HSE06 on r²SCAN geometries gives a Ga atom (bonded to 5 O; 3.63 Å from the defect) at an O vacancy holding two H (charge +2; as one H on metal and a hydroxyl; the missing O was bonded to 3 In and 1 Zn; nearest metals In at 2.1 Å, In at 2.1 Å, Zn at 2.5 Å, In at 2.6 Å and Zn at 3.2 Å) in amorphous In-Ga-Zn oxide (In:Ga:Zn = 2:1:3) (remark: such values missed their lab check; a learned potential made the glass; the sign means little, as η is near 1) a ⁷¹Ga C_Q of -9.5 MHz.
r²SCAN with a full core hole gives an O atom (neighbours In at 1.99 Å (which has 4 O), In at 2.15 Å (5 O), In at 2.21 Å (5 O); 1.94 Å from the defect) at an O vacancy (charge +2; the missing O was bonded to 3 In; nearest metals In at 1.9 Å, In at 2.0 Å, In at 2.2 Å, In at 3.7 Å and In at 3.9 Å) in amorphous In-Zn oxide (In:Zn = 5:1) (remark: such values missed their lab check; a learned potential made the glass) an E_onset(with defect) − E_onset(without defect) for the same atom's O K-edge absorption of -1.05 eV and an E_centroid(with defect) − E_centroid(without defect) for the same atom's O K-edge absorption of -0.33 eV.
PBEsol on HSE06 geometries predicts that Al at the La position paired with Y at the La position in hexagonal lanthanum oxide (charge +1, spin 1/2, about C1 symmetry, nucleus: La with 7 O at 2.37 to 2.87 Å, 2.58 Å from the atom with the most spin) (remark: a lower, rearranged state exists; the isotropic part lacks core polarization) has an isotropic part of the ¹³⁹La hyperfine tensor of -14.1 MHz and an anisotropic ¹³⁹La hyperfine coupling constant b (A∥ = a + 2b) of -1.12 MHz.
PBEsol ΔSCF on r²SCAN+rVV10 geometries predicts that an N atom (in C4H13N2Si; bonded to 2 C and Si; one of 2 alike) of the adsorbed product of the step O-H* + SiH(NMe2)3 → O-SiH(NMe2)2* + HNMe2 on hydroxylated wurtzite ZnO(0001), with 5.6 bridging OH per nm² (coverage 0.92 per nm²) (remark: not checked against measurements; the slab has an unscreened polarization field; the product may have lower forms) has a N 1s core-level shift relative to N bonded to 2 C and Si in gas-phase SiH(NMe2)3 of -1.56 eV.
HISS predicts that Mg at the Ga position paired with a Ga vacancy in monoclinic gallium oxide (at Ga sites with 4 O neighbors (average 1.84 Å) and 4 O neighbors (average 1.84 Å), spin moment 1 μB in the +1 charge state and 2 μB in the 0 charge state, with the 0 charge state in a metastable structure) (remark: the same atoms are lower as another defect; one charge is never the lowest (negative U); the pair isn't bound at some charges; the carrier changes its orbital on the way; one vibration describes it poorly; from an extrapolated curve; such barriers missed their lab check, and real ones can be far lower) has a classical electron-capture energy barrier from the crossing of the configuration-coordinate curves, initial charge +1 of 0.18 eV and a nonradiative electron capture barrier in the Marcus approximation, charge state +1 before capture of 0.02 eV.
r²SCAN+rVV10 predicts that a Cl atom (bonded to 3 Mo of the surface; one of 4 alike) of reacted GeCl4 (split into Ge (on Mo) and 4 × Cl (on Mo)) on uncovered (110) face of molybdenum (coverage 0.89 × 10¹⁴ cm⁻²) (remark: other products may be lower) has a shortest Cl–Mo_surf bond distance of 2.51 Å, a maximum bond length r_max(Cl–Mo_surf) of 2.59 Å and a z coordinate relative to the highest non-hydrogen atom of the slab without adsorbate of 1.9 Å.
r²SCAN on HSE06 geometries gives Hf at the Al position paired with N at the O position in theta-alumina (defect charge -1, electron spin 1/2, Al site with 6 bonds to O averaging 1.93 Å plus O site with 4 bonds to Al averaging 1.93 Å, symmetry close to Cs) a spin population summed over all Al atoms of 0.28 electrons, a spin population summed over all Hf atoms of 0.36 electrons, a spin population summed over all N atoms of 0.00 electrons and a spin population summed over all O atoms of 0.37 electrons.
TASK on r²SCAN geometries gives Cl_O-doped cubic SrTiO3 (Pm-3m) at 1.23% O-site occupancy (6.2×10^20 cm^-3) (neutral dopants arranged periodically, fixed undoped r2SCAN cell, without spin-orbit interaction) (remark: not checked against measurements; forms that distort the whole host were lower) an EF − E_CBM of 0.109 eV.
transition-state theory on RPBE//r²SCAN+rVV10 predicts that the reaction O-Sb(NMe2)2* + H2O + H2O → O-Sb(NMe2)(OH)* + HNMe2 + H2O (co-reactant's ligand exchange; following O-H* + Sb(NMe2)3 → O-Sb(NMe2)2* + HNMe2; the grafted Sb is bonded to one O of the surface) on hydroxylated α-cristobalite SiO2(101) with 4.9 single silanols per nm² (1.63 nm² surface cell) (remark: r2SCAN+rVV10 missed its lab check on barriers) has a log₁₀ of the first-order rate constant for reaction from the adsorbed state, in s⁻¹, at 100 °C of 4.5, a log₁₀ of the first-order rate constant for reaction from the adsorbed state, in s⁻¹, at 200 °C of 6.0, a log₁₀ of the first-order rate constant for reaction from the adsorbed state, in s⁻¹, at 300 °C of 6.9 and a log₁₀ of the first-order rate constant for reaction from the adsorbed state, in s⁻¹, at 400 °C of 7.6.
r²SCAN+rVV10 gives Ti-doped polar orthorhombic Hf0.75Zr0.25O2 (Pca2₁) with Ti on 3.12% of cation sites (fully relaxed, single Hf23Zr8TiO64 SQS) (remark: not checked against measurements) a mean high-frequency relative permittivity of 4.88.
HSE06+D3(BJ)//r²SCAN+rVV10 gives a 1T-PtSe2-monolayer-supported Sn4 cluster (lowest-energy isomer identified, without surface reaction) (remark: the same calculation in r2SCAN+rVV10 missed its lab check; the program warned about an electronic state) an energy gain per atom on clustering of isolated adatoms (positive if clustering is favorable) of 1.09 eV, an Eb = (E_slab + n E_atom − E_cluster/slab)/n of 2.76 eV and an E_frag (2 + 2 atoms, fragments adsorbed) of 1.88 eV.
PBEsol on rescaled r²SCAN geometries predicts that a B interstitial defect in CoSi (cobalt monosilicide) in P2_13 (B at the most stable site, with 3 Si and 4 Co neighbors, relative to α-rhombohedral boron) (remark: not checked against measurements) has a solution energy E_sol excluding zero-point energy of 2.79 eV.
LAK on r²SCAN geometries gives an H atom (neighbours Ga at 1.79 Å (which has 4 O), Zn at 2.03 Å (4 O), In at 2.20 Å (5 O); nearest O at 2.51 and 2.55 Å) at an O vacancy holding one H (charge +1; as H on metal; the missing O was bonded to 1 In, 1 Ga and 1 Zn; nearest metals Ga at 1.8 Å, Zn at 2.0 Å, In at 2.2 Å, In at 3.3 Å and In at 3.7 Å) in amorphous oxide with a metal composition of In:Ga:Zn = 10:1:1 (remark: such values missed their lab check, which had only other elements; a learned potential made the glass; the structure isn't a minimum in HSE06) a C_Q(²H) of 0.042 MHz and an asymmetry parameter η of the electric field gradient tensor of 0.56.
HSE06 ΔSCF gives a Ga atom (bonded to 4 N at 1.83 to 1.94 Å; 1.8 Å from the defect's centre; 1.6 Å into the GaN from the interface at the N face (000-1) of GaN) at an N dangling bond (backed by three Ga) (charge -1; 1.0 Å into the GaN from the interface at the N face (000-1) of GaN) in a stack of slab of GaN with SiO2-covered polar faces (remark: atoms' shifts narrowly missed their lab check; one small model of the interface) a XPS binding-energy shift of Ga 2p from the same atom's defect-free value of -1.11 eV.
r²SCAN gives gold at the coincidence-lattice interface of copper (111) with the tantalum-terminated (0001) face of WC-type TaN (most stable solute position, Γ = 1/0.66 atoms/nm², 4:3 interface supercell, twisted by 30°, TaN lattice strained -0.6% and -0.6%) (remark: an idealized interface, with no sites tried inside the TaN) a minimum Au-Cu distance from the solute of 2.45 Å, a minimum Au-Ta distance from the solute of 2.62 Å, a q_Bader of the Au solute of -0.84 e and a Voronoi polyhedral volume of the Au solute atom of 13.6 Å3.
PBEsol on HSE06 geometries gives Hg on Si's site in 4H-SiC in P63mc (4H polytype, charge -1, spin 1/2, on the hexagonal site of Si, about C1 symmetry, nucleus: C with 4 Si at 1.87 to 1.89 Å, 6.41 Å from the atom with the most spin) a carbon-13 contact hyperfine coupling of 8.00 MHz, a dipolar part of the ¹³C hyperfine interaction, (A∥ − A_iso)/2 of 6.87 MHz and a Voronoi spin population of the atom of 0.060 electrons.
PBEsol gives Mg_6 cluster on bare TiSi2(001) with the C54 (Strukturbericht) structure (lowest-energy isomer identified, without surface reaction) (remark: the same calculation in r2SCAN+rVV10 missed its lab check; a larger cell may hold a lower, longer shape; rests on an intact structure that is metastable against reacting with the surface; the thin slab distorts; the surface is metastable, as it has a lower form) an energy gain per atom on clustering of isolated adatoms (positive if clustering is favorable) of 0.49 eV, an energy to remove one atom from the cluster as an isolated adatom of 0.58 eV, an E_f/atom, referenced to the bulk metal of 0.04 eV, an Eb = (E_slab + n E_atom − E_cluster/slab)/n of 1.67 eV, an E_frag (4 + 2 atoms, fragments adsorbed) of 0.70 eV and an E_frag (3 + 3 atoms, fragments adsorbed) of 0.52 eV.
HSE06 predicts that an O atom (bonded to 1 H at 0.96 Å and 3 Hf at 2.18 to 2.25 Å; bonded to the added H; 5.9 Å into the monoclinic HfO2 from the interface) at interstitial H (charge +1; 5.6 Å into the monoclinic HfO2 from the interface) in a stack of monoclinic HfO2(001)/amorphous SiO2 stack (remark: one small model of the interface) has a ground-state IAO charge of O of -0.72 e.
LAK on r²SCAN geometries gives an O atom (bonded to 1 In and 2 Ga; 3.75 Å from the defect) at an O vacancy with one H 3.0 Å away (charge -1; as H on metal; the missing O was bonded to 3 Ga; the metals nearest to the vacant site are Ga at 1.4 Å, Ga at 1.7 Å, Ga at 2.2 Å, Ga at 3.5 Å and Ga at 3.5 Å) in amorphous ternary oxide containing indium and gallium in a mole ratio of 1 to 5 (remark: such values missed their lab check; a learned potential made the glass; metals trap two of the electrons, and in HSE06 such forms are almost never as stable as charge +1; includes a lasting rearrangement of the glass) an oxygen-17 quadrupolar coupling C_Q of 4.85 MHz.
r²SCAN+rVV10 gives Mn_3/Si(100)-p(2×2), clean, asymmetric dimers (lowest-energy isomer identified, without surface reaction) (remark: this method missed its lab check; may include a change of the surface itself; an atom lies within the surface; includes a change of depth between the clusters; the intact adatom is only metastable; the flat form isn't level) an energy to remove one atom from the cluster as an isolated adatom of 0.20 eV.
LAK on r²SCAN geometries gives an In atom (bonded to 6 O; 3.04 Å from the defect) at interstitial H (charge +1; as a hydroxyl; nearest metals In at 2.6 Å, In at 2.6 Å, Ga at 2.6 Å, Ga at 2.7 Å and In at 3.0 Å) in amorphous oxide with a metal composition of In:Ga:Zn = 3:2:1 (remark: such values missed their lab check, which had only other elements; a learned potential made the glass) a ¹¹⁵In NMR quadrupolar coupling parameter C_Q of 86 MHz.
r²SCAN predicts that a Zn atom (neighbours O at 1.99, 1.99, 2.01 and 2.48 Å; H at 1.71 Å; nearest metal Ga at 2.82 Å; 1.71 Å from the defect) at interstitial H (charge -1; as H on metal; nearest metals Zn at 1.7 Å, Ga at 1.7 Å, Zn at 2.5 Å, Ga at 2.9 Å and Ga at 3.1 Å) in amorphous ternary oxide containing gallium and zinc in a mole ratio of 5 to 1 (remark: such values missed their lab check; a learned potential made the glass; usually not the lowest form at this charge) has a ⁶⁷Zn NMR quadrupolar coupling parameter C_Q of 19.2 MHz and an asymmetry parameter η of the electric field gradient tensor of 0.53.
ωB97X-D3(BJ) gives the gas-phase ligand exchange Pt(MeCp)(CH3)3 + Al(C2H5)3 → Pt(C2H5)(MeCp)(CH3)2 + Al(C2H5)2(CH3) a ΔSTS (298 K, 1 bar, singlet, step 1 of 2, vs. separated reactants) of -230.9 J/(mol K) and a change in zero-point energy from the free reactants to the transition state of step 1 of 2 on the singlet surface of 10.2 kJ mol⁻¹.
rev-vdW-DF2 gives the band of the antisymmetric Mo-O stretch of O bonded to Mo and Ti (one mode per cell) at the reacting site after the step MoO2Cl* → MoO2* + Cl* (earlier: MoO2Cl2 dissociates at its bond to Cl) on clean anatase-phase TiO2 (101) (cell area 1.2 nm²) (remark: such values missed their lab check in r2SCAN+rVV10; the product may have lower forms) a harmonic normal-mode frequency of 748 cm-1.